| crystal | space group | case | theory | remark | result |
|---|---|---|---|---|---|
| tetragonal AgAlMg2Se4(100) | I-42m, #121 | 14.9 Å thick layer | HSEsol | - | calculated minimum direct energy gap 2.078 eV |
| monoclinic NiS4Zr2 | Cm, #8 | neutral Zr vacancy (V_Zr) (7-fold site), simulation box of 35 atoms | HSE06 | - | calculated largest eigenvalue gap in the neighborhood of the Fermi level 0.428 eV; calculated E_gap (HOMO-LUMO) 0.000 eV |
| hexagonal aluminum diboride | P6/mmm, #191 | - | LDA | - | density of states N(E) averaged over approximately EF ± 0.4 eV 0.110 states/eV per atom |
| trigonal H6K2NiPd | P-3m1, #164 | Cu on the Ni site (Cu_Ni), 1 in every 6 substituted | SevenNet-l3i5 (machine-learned potential) | - | substitution energy E_sub 0.36 eV |
| InAl3AsSb3 | Cm | (010) surface, 10.8 Å film | HSEsol | - | CBM depth below vacuum 4.18 eV |
| alpha-PbO2-type GeO2 | Pbcn | Ni substituting for Ge, 1 in 8 | r2SCAN | - | lattice parameter a 4.296 angstrom; lattice parameter b 5.311 angstrom; c 4.768 angstrom; average distance from the dopant site to its 6 nearest neighbors 1.878 angstrom; relative change in volume per atom -0.676 % |
| Cu4Zn5 | I4/mmm | Cd substituting for Zn (next to 6 Cu and 6 Zn), 1 in 15 | SOGGA | doubtful: it includes the strain energy of another functional's geometry | substitution energy E_sub 0.59 eV |
| high-pressure delta-vanadium pentoxide | - | Bi on the vanadium site (Bi_V), 1 in every 8 substituted | HSE06 | doubtful: it includes the strain energy of another functional's geometry | substitution energy E_sub 6.27 eV |